Crystal; Theory; Cell volume per atom [Å³/atom]
η-Ti3N2; r²SCAN+rVV10; 11.1